Simulation summary

Compound & Case & Functional & Remark & Result \\
\hline
Mo(111) slab with a single P-for-Mo substitution at 5.2 Å depth & - & rev-vdW-DF2 & - & Δz of P from the topmost clean-surface atoms (positive outward) -5.24 angstrom; displacement Δr of P from its nominal lattice site 0.05 angstrom; minimum P–Mo interatomic distance 2.60 angstrom; q$_{Bader}$(P) -0.88 e; maximum host-atom displacement 0.08 angstrom \\
P in place of one Si atom 4.4 Å below the Si-terminated tetragonal WSi2(112) surface & - & rev-vdW-DF2 & - & Δz of P from the topmost clean-surface atoms (positive outward) -4.43 angstrom; displacement Δr of P from its nominal lattice site 0.03 angstrom; minimum P–W interatomic distance 2.52 angstrom; minimum P–Si interatomic distance 2.64 angstrom; q$_{Bader}$(P) -0.67 e; maximum host-atom displacement 0.12 angstrom \\
P_Ir in the outermost atomic layer of Ir(111) & - & rev-vdW-DF2 & - & Δz of P from the topmost clean-surface atoms (positive outward) 0.00 angstrom; displacement Δr of P from its nominal lattice site 0.47 angstrom; minimum P–Ir interatomic distance 2.44 angstrom; q$_{Bader}$(P) 0.09 e; maximum host-atom displacement 0.18 angstrom \\
P substituting for one Al atom at a depth of 2.2 Å in Al/Ir-terminated IrAl(110) & - & rev-vdW-DF2 & - & Δz of P from the topmost clean-surface atoms (positive outward) -2.08 angstrom; displacement Δr of P from its nominal lattice site 0.17 angstrom; minimum P–Ir interatomic distance 2.33 angstrom; q$_{Bader}$(P) 0.22 e; maximum host-atom displacement 0.15 angstrom \\
atomic P on the Cu(110) surface & 1.8 P atoms/nm², most stable site & rev-vdW-DF2 & - & Δz of P from the topmost clean-surface atoms (positive outward) 1.01 angstrom; minimum P–Cu interatomic distance 2.34 angstrom; q$_{Bader}$(P) -0.40 e \\
subsurface phosphorus occupying an interstitial position in Rh(110) & most stable subsurface site at depths of 2.15 to 4.3 Å, 1.6 P per nm² & rev-vdW-DF2 & metastable, as a structure with a displaced host atom lies lower & Δz of P from the topmost clean-surface atoms (positive outward) -3.78 angstrom; minimum P–Rh interatomic distance 2.15 angstrom; q$_{Bader}$(P) 0.58 e \\
RhAl(110) slab with one P atom substituted at the Rh site 0.2 Å below its Al/Rh-terminated surface & P displaced from the lattice site after relaxation & rev-vdW-DF2 & - & Δz of P from the topmost clean-surface atoms (positive outward) 1.13 angstrom; displacement Δr of P from its nominal lattice site 1.66 angstrom; minimum P–Rh interatomic distance 2.33 angstrom; minimum P–Al interatomic distance 2.47 angstrom; q$_{Bader}$(P) -0.97 e; maximum host-atom displacement 0.10 angstrom \\
substitutional P on the Rh site 0.8 Å below the Si-terminated (011) surface of MnP-type RhSi & cell edges b₀ < a₀ < c₀, P sits off the site in the optimized structure & rev-vdW-DF2 & metastable, as the impurity lies lower away from the site & Δz of P from the topmost clean-surface atoms (positive outward) 0.71 angstrom; displacement Δr of P from its nominal lattice site 1.73 angstrom; minimum P–Si interatomic distance 2.28 angstrom; minimum P–Rh interatomic distance 2.36 angstrom; q$_{Bader}$(P) -0.80 e; maximum host-atom displacement 1.01 angstrom \\
phosphorus replacing one silicon atom 4.6 Å beneath the C54-phase TiSi$_{2}$(131) surface terminated by silicon and titanium & lattice parameters a < b < c & rev-vdW-DF2 & - & Δz of P from the topmost clean-surface atoms (positive outward) -4.56 angstrom; displacement Δr of P from its nominal lattice site 0.03 angstrom; minimum P–Ti interatomic distance 2.50 angstrom; minimum P–Si interatomic distance 2.55 angstrom; q$_{Bader}$(P) -1.05 e; maximum host-atom displacement 0.07 angstrom \\